Simulation summary

Task: estimate the PBEsol + Landauer transport result for the (41-54) twin boundary in hcp Ru (remark: the same calculation in r2SCAN missed its lab check).
Answer: specific resistance 0.623 fΩ m², mean electron reflectance 49.9 % and Landauer–Büttiker conductance per unit area 0.8017 ×10¹⁵ S/m²

Q: What does HSE06 (partly with r2SCAN force constants) + T-matrix give for Zn_i in c-boron nitride (charge state +2) (remark: not checked against measurements; the defect's scattering is probably a little low; a weak resonance can come from the cell's size; from a small supercell, whose images affect the defect strongly)?
A: The resonant frequency of phonon–defect scattering is 4.8 THz.

Q: What does BEEF-vdW on rescaled rev-vdW-DF2 geometries give for interstitial O in the subsurface of Al/Ir-terminated IrAl(110) (energetically most favourable site 2.15–4.3 Å into the slab, at 2.0 O atoms per square nanometre) (remark: the same calculation in rev-vdW-DF2 missed its lab check on pure metals; a whole plane shifted sideways, so it may depend on the slab's size)?
A: The O absorption energy relative to H2O(g) − H2(g) (negative if exothermic) is 3.43 eV and the energy referenced to oxygen adsorbed on the surface is 3.75 eV.

Task: estimate the ωB97M-V//ωB97X-D3(BJ) result for gaseous WCl2Br2 (name: dibromodichlorotungsten) (remark: the singlet is spin-contaminated, so the true gap is probably about twice this).
Answer: singlet–triplet splitting ΔEST (singlet minus triplet, no ZPE) 0.31 eV

Task: estimate the LAK with a full core hole on r2SCAN geometries result for an O atom (neighbours Ga at 1.91 Å (which has 4 O), Zn at 1.92 Å (4 O), Ga at 1.94 Å (4 O), Zn at 2.43 Å (4 O); 2.71 Å from the defect) at an O vacancy (charge +2; the missing O was bonded to 2 In and 2 Zn; nearest metals In at 2.0 Å, Zn at 2.2 Å, Zn at 2.3 Å, Ga at 3.4 Å and Ga at 3.8 Å) in a-InGaZnO4 (low density, 5.24 g/cc) (broadening width 1 eV, energies corrected to reproduce the experimental peak in ZnO) (remark: not checked against measurements; a learned potential made the glass; includes a lasting rearrangement of the glass).
Answer: O K-edge absorption cross section at the 1st of 4 peaks 1.40 Mb, O K-edge absorption cross section at the 2nd of 4 peaks 0.57 Mb, O K-edge NEXAFS cross section at the 3rd of 4 maxima 0.56 Mb and σ_peak (O K-edge, peak 4 of 4) 0.50 Mb

Q: What does ωB97X-D3(BJ) give for gaseous ReO2F⁺ (doublet, cation of: fluorodioxorhenium)?
A: The Re Hirshfeld charge is 1.25 e, the Hirshfeld charge per O atom is -0.09 e, the F Hirshfeld charge is -0.07 e, the Hirshfeld spin population ρ_spin(Re) is 0.93, the Hirshfeld spin population on each O atom is 0.02 and the Hirshfeld spin population ρ_spin(F) is 0.03.

Task: estimate the r2SCAN result for a Zn atom (bonded to 4 O at 1.96 to 2.00 Å) in amorphous In-Ga-Zn oxide (In:Ga:Zn = 1:1:2) (defect-free, quenched sample 3) (remark: such values missed their lab check; a learned potential made the glass).
Answer: ⁶⁷Zn quadrupole coupling constant (C_Q) -15.8 MHz and η (EFG) 0.56

Task: estimate the PBEsol + a Boltzmann size-effect model result for α-Ti (space group P63/mmc) (averaged over orientations, single crystal with fully diffuse surfaces) (remark: the lattice has imaginary phonons at 295 K in one or more functionals).
Answer: 295 K resistivity of a 5 nm-thick film 59.6 μΩ·cm, 295 K resistivity of a 10 nm-thick film 53.7 μΩ·cm, 295 K resistivity of a 20 nm-thick film 50.9 μΩ·cm and 295 K resistivity of a 50 nm-thick film 49.3 μΩ·cm

Task: estimate the PBE0-D3(BJ) result for the gas-phase reaction Co(iPr-amd)2 → Co(iPr-amd)(CH3) + CH3CH(CH3)NCNCH(CH3)CH3 (iPr-amd: N,N'-diisopropylacetamidinate) (remark: not checked against measurements).
Answer: ΔrH(298 K) 242.3 kJ mol⁻¹ and ΔrS(298 K, 1 bar) 215 J/(mol K)

Q: What does HSE06 give for H interstitial in amorphous In-Ga-Zn-O (In:Ga:Zn = 5:1:3) (remark: a learned potential made the glass; not checked against measurements; the RPA puts such levels lower in energy; some of its traps are shallow in r2SCAN, and may ionise in a larger cell)?
A: The inter-sample standard deviation of the +1/-1 thermodynamic charge transition level, between the lowest-energy sites of each charge state is 0.09 eV.

Task: estimate the ωB97M-V/SMD//B3LYP-D4 result for the first transition state in the aqueous cleavage of the Si-O bond of Si(OH)3-OH by OH⁻ (3 further explicit waters, etchant at 1 mol/L, associative path; at this point: Si-O forms).
Answer: Wiberg bond order between the central Si and the leaving O 0.66, IAO charge on the central Si atom 1.89 e, IAO atomic charge on the departing O atom -0.94 e and Wiberg bond index (WBI) for the incipient Si–O bond 0.23

Q: What does optB88-vdW//r2SCAN+rVV10 give for bis(cyclopentadienyl)ruthenium adsorbed on a full inhibitor layer of acetylacetone (enol) (bound by Hacac → C5H7O2* + ½ H2; 2.7 per nm²) on clean Cu(111) surface (lateral cell area: 1.48 nm²) (remark: not checked against measurements; the inhibitors move aside, over an unknown barrier)?
A: The non-dissociative adsorption energy (negative if bound) is -0.66 eV.